{"compound": "TiSe₃ (titanium triselenide)", "space_group": "P2₁/m", "system": "+3.6% shear strain between [010] and [100]", "method": "DFT-LDA", "lowest optical phonon at the zone centre (negative if imaginary) [cm⁻¹]": 47.21}
{"compound": "LuSbCl6", "space_group": "C2", "method": "r2SCAN+D3(BJ)", "lowest optical phonon at the zone centre (negative if imaginary) [cm⁻¹]": 30.79}
{"compound": "Au₆In", "space_group": "P4/mmm", "method": "DFT (PBEsol)", "lowest optical phonon at the zone centre (negative if imaginary) [cm⁻¹]": 46.09, "resistivity from phonons at 300 K (in the basal plane) [μΩ cm]": 12.03, "resistivity from phonons at 300 K (along c) [μΩ cm]": 10.85, "electron-phonon coupling constant λ": 0.370, "electrons' mean free path at 300 K [nm]": 12.08}
{"compound": "TiSn₃S₃Se₅", "space_group": "P3m1", "method": "rVV10", "lowest optical phonon at the zone centre (negative if imaginary) [cm⁻¹]": -43.29}